Calculated properties

Task: estimate the PET-OMat-S (machine-learned potential) result for RuRh2Co2 (I4/mmm).
Answer: E_f 0.05 eV per atom

Task: estimate the MACE-MPA-0+D3(BJ) (machine-learned potential) result for a neutral Si vacancy (VSi) in rutile-type SiO2 (Si-rich case, periodic cell with 48 atoms).
Answer: E_f 14.27 eV

Task: estimate the PBEsol result for the (11-20) LiAgF2 surface (P63/mmc) (d_slab = 7.3 Å).
Answer: calculated smallest valence-to-conduction band gap at the same k-point 1.730 eV

Q: What does PBE give for the (11-20) surface of K2Sn2AsSb (P3m1) (4.3 Å film)?
A: The mean nearest-neighbour (NN) spacing is 2.930 angstrom, the slab thickness between the outermost nuclei is 2.936 angstrom and the shortest interatomic distance is 2.595 angstrom.

Task: estimate the PBEsol result for the (100) MgNiF4 surface (Cmmm) (d_slab = 9.9 Å).
Answer: E_vac − E_CBM 6.91 eV

Task: estimate the r²SCAN result for the (0001) surface of HfNi3 (P63/mmc) (12.9 Å film) (remark: doubtful).
Answer: D(E) averaged from about 0.2 eV below to about 0.2 eV above E_F 0.366 states/eV per atom

Q: What does PBEsol give for HfWO4 (Pmmm)?
A: The V/N is 11.8 Å³/atom.

Task: estimate the PET-OMat-S (machine-learned potential) result for W2CoIr3 (R-3m) (remark: not the ground state).
Answer: E_f 0.11 eV per atom

Task: estimate the PBEsol result for Hg substituting for Al (site 4 of 6) in GaAl6N7 (R3m) (16.7% Hg) (remark: doubtful).
Answer: calculated widest gap in the density of states around E_F 1.047 eV

Task: estimate the PBEsol result for the (11-20) BaSrF4 surface (R-3m) (d_slab = 4.3 Å).
Answer: ionization energy 6.55 eV

Task: estimate the LAK result for a (110) film of KNaH2 (about 10 Å thick ({100} on the underlying cubic axes)).
Answer: E_vac − E_CBM 0.62 eV

Task: estimate the PBEsol result for a Bi substitutional on Si (BiSi) (site 1 of 2) in alpha-Si3N4 (substitution level 1/12) (remark: doubtful).
Answer: energy of substitution 7.85 eV

Task: estimate the WC result for the (010) Nb4As3P surface (Cm) (d_slab = 6.8 Å).
Answer: calculated bandgap energy 0.00 eV

Task: estimate the LDA result for the (11-20) InGaPSb surface (P3m1) (d_slab = 8.4 Å) (remark: doubtful: it includes the strain energy of another functional's geometry).
Answer: E_surf 0.59 J/m2

Task: estimate the r²SCAN result for GeSb2Se4 (R3m) (remark: doubtful).
Answer: effective mass of electrons 0.19 m0

When ZrO2 (monoclinic, P21/c) is measured, the mean surface energy is 1.9 J/m² (surface enthalpy, derived from calorimetric data).
Q: What does rigid-ion Morse (force field) give for the (100) surface of ZrO2 (Pca21) (5.3 Å film) (remark: doubtful: the cells may differ in a second way, such as a distortion that only some of them made, so their differences needn't come from the stated change)?
A: The E_surf is 2.42 J/m2.